Calculated properties

Mg3ZnGe4O12 (space group C2, no. 5) was studied in LDA, where its hole mass (harmonic mean over directions) equals 1.957 m_e.
Within r2SCAN+D3(BJ), CaSrO4 (calcium strontium oxide) (space group I422, no. 97) is found to have a calculated band gap of 3.30 eV.
Within PET-OMAD-S (machine-learned potential), GeSiO4 (space group P-421m, no. 113) is found to have a volume of 8.6 Å³/atom.
Within LDA, tin substituting for aluminum in AlPS4 (space group P-42c, no. 112) (1/4 substitution) is found to have a net spin moment of the cell of 0.965 μB and a largest spin moment on one atom of 0.240 μB.
The (110) surface of zinc-blende SiGe (space group F-43m) (21.5 Å film, hydrogen-capped) was studied in PET-OMAD-S (machine-learned potential), where its surface energy relative to the bulk and H2 molecules equals 0.233 J/m².
Within optB88-vdW, a neutral tin antisite on the germanium site (next to 2 Si and 2 Sn) in SnSi3Ge4 (space group Pmm2, no. 25) (32 atoms per supercell) is found to have a calculated gap between filled and empty levels of 0.101 eV.
ZrTiSi2 (zirconium titanium silicide) (space group Pmc21, no. 26) was studied in r2SCAN, where its volume equals 16.3 Å³/atom.
Within LDA, FeCo5 (space group P-6m2) is found to have a density of states within about 0.4 eV of the Fermi level of 1.071 states/eV per atom, a spin polarisation near the Fermi level of -41.42 % and a largest spin moment on one atom of 2.345 μB.
Within PBE, Cs2LaYZn2Te6 (space group C2/m, no. 12) is found to have a bulk modulus of 16 GPa.
Within SevenNet-l3i5 (machine-learned potential), B substituting for Ge (next to 1 Ge and 3 Sn) in SnGe3 (space group R3m) (1 in 21) is found to have a substitution energy of 0.95 eV.
Within PBE, the rutile-type WO2(001) surface (d_slab = 4.1 Å) is found to have a density of states within about 0.2 eV of the Fermi level of 0.295 states/eV per atom.
Within optB86b-vdW, a 2D form of Hf2TiSe6 (hafnium titanium selenide) (space group R-3, no. 148) (1L) (remark: doubtful: it includes the strain energy of another functional's geometry) is found to have a formation energy of -1.18 eV/atom.
Within rev-vdW-DF2, platinum substituting for gold in P-AuBr (Pt doping level: 6.25%) is found to have a lattice constant a of 4.119 Å, a lattice constant c of 12.80 Å, a mean distance from the doped site to its 2 nearest neighbours of 2.447 Å and a change in volume per atom of -1.470 %.
Within SevenNet-0 (machine-learned potential), the (100) surface plane of YFe2Si2 (yttrium iron silicide) (space group I4/mmm, no. 139) (d_slab = 9.8 Å) is found to have a surface energy of 1.80 J/m2.
Within r2SCAN+rVV10, a neutral Zn vacancy (site 1 of 2) in MgCd2Zn3O6 (space group C2) (36-atom cell) is found to have a net spin moment of the cell of 2 μB and a largest spin moment on one atom of 0.289 μB.
Within r2SCAN, a neutral phosphorus vacancy defect in zinc-blende GaP (space group F-43m, no. 216) (32 atoms per supercell) is found to have a mean outward shift of the defect site's first shell of neighbours of -0.152 Å and a largest shift of a host atom of 0.152 Å.
Within r2SCAN, cadmium substituting for indium (site 1 of 3) in In3AlO6 (indium aluminum oxide) (space group R3, no. 146) (1/12 substitution) is found to have a net spin moment of the cell of 1 μB and a largest spin moment on one atom of 0.107 μB.
Within LDA, the (110) surface plane of Mo-Cu-Al compound MoCu2Al (space group P4/mmm, no. 123) (d_slab = 5.9 Å) is found to have a work function of 4.79 eV.
Within PET-OMAD-S (machine-learned potential), PtPdSi2 (platinum palladium silicide) (space group Pmn21, no. 31) is found to have a bulk modulus of 173 GPa.
Within MACE-MPA-0 (machine-learned potential), Ga substituting for Ge in GeSi2C2Sn (space group P3m1) (1 in 9) is found to have a substitution energy of -0.06 eV.
Within PBEsol, the (001) surface of W2MoSi6 (space group C222) (6.6 Å film) is found to have a work function of 4.43 eV.
Experimentally, bulk LaNiSi (I41md) has a band gap of 0 eV (a metal, no gap). The (110) surface of LaNiSi (space group I41md) (5.9 Å film) was studied in PW91, where its calculated band gap equals 0.00 eV.
FeNi2O4 (space group Fd-3m) was studied in PBE (remark: doubtful), where its volume equals 9.5 Å³/atom.
L12 Pd3Au was studied in WC, where its volume equals 15.4 Å³/atom.
Within LDA, the (110) surface plane of Ti-Ta-Ru compound TiTaRu2 (space group P4/mmm, no. 123) (d_slab = 6.6 Å) is found to have a density of states within about 0.2 eV of the Fermi level of 0.773 states/eV per atom.
the hcp Y(0001) surface (d_slab = 11.1 Å) was studied in LDA, where its density of states within about 0.2 eV of the Fermi level equals 2.223 states/eV per atom.
Within PBEsol, the (100) surface plane of ScAuGe (scandium gold germanide) (space group P4/nmm, no. 129) (d_slab = 9.5 Å) (remark: doubtful: it includes the strain energy of another functional's geometry) is found to have a surface energy of 0.93 J/m2.
Within PBE, TiMoSi4 (titanium molybdenum silicide) (space group F222, no. 22) is found to have a lattice constant a of 4.695 Å, a lattice constant b of 8.286 Å, a lattice constant c of 8.577 Å, a density of 5.099 g/cm³, a mean distance to the nearest neighbour of 2.521 Å and a mean distance from Mo to its 10 nearest neighbours of 2.671 Å.
the NiAs-type CrSb(10-10) surface (space group P63/mmc, no. 194) (d_slab = 7.0 Å) was studied in PBE, where its surface energy equals 0.91 J/m2.
Within PW91, a neutral iodine antisite on the bismuth site in AgBiAsI (space group R3m, no. 160) (28-atom supercell, elemental reference states) (remark: doubtful: it includes the strain energy of another functional's geometry) is found to have a formation energy of 0.48 eV.
Within RPBE, a neutral tin vacancy defect in SnSiO4 (space group P-421m, no. 113) (24 atoms per supercell) is found to have a calculated widest gap near the Fermi level of 1.713 eV and a calculated gap between filled and empty levels of 0.000 eV.
Within PBE, ZnAg3 (space group Cmmm) is found to have a lattice constant a of 5.765 Å, a lattice constant b of 8.092 Å and a lattice constant c of 2.936 Å.